Computed values

| compound | space group | theory | result |
|---|---|---|---|
| RuBa₃O₇ | P4/mbm, no. 127 | HSE06 + spin-orbit coupling | electron effective mass along the lightest direction 1.6 m_e; m_e* (heaviest direction) 3.4 m_e; electron effective mass m_n* (density of states) 1.9 m_e; N_C (300 K) 6.5e+19 cm⁻³; m_h* 1.7 m_e; smallest eigenvalue of the hole effective mass tensor 1.5 m_e |
| In₂CdCu₂Se₅ | Cm, no. 8 | HSE06 + spin-orbit coupling | electron effective mass along the lightest direction 0.085 m_e; m_e* (heaviest direction) 0.095 m_e; electron effective mass m_n* (density of states) 0.083 m_e; N_C (300 K) 6e+17 cm⁻³; m_h* 0.56 m_e; smallest eigenvalue of the hole effective mass tensor 0.24 m_e |
| ScU3O10 | P-1 | hybrid DFT (HSE06) | electron effective mass along the lightest direction 8.6 m_e; electron effective mass m_n* (density of states) 21 m_e; N_C (300 K) 2.4e+21 cm⁻³; m_h* (DOS) 30 m_e; effective density of states at the valence band edge at room temperature 4.1e+21 cm⁻³ |
| NiBaS₂ | P4/nmm, no. 129 | hybrid DFT (HSE06) | electron effective mass along the lightest direction 0.90 m_e; m_e* (heaviest direction) 1.6 m_e; electron effective mass m_n* (density of states) 2.4 m_e; N_C (300 K) 9.6e+19 cm⁻³; m_h* 0.48 m_e; smallest eigenvalue of the hole effective mass tensor 0.32 m_e |
| tetradymite Bi₂Te₂S | - | HSE06 + spin-orbit coupling | electron effective mass along the lightest direction 0.077 m_e; m_e* (heaviest direction) 0.72 m_e; electron effective mass m_n* (density of states) 0.14 m_e; N_C (300 K) 1.4e+18 cm⁻³; m_h* 0.34 m_e; smallest eigenvalue of the hole effective mass tensor 0.28 m_e |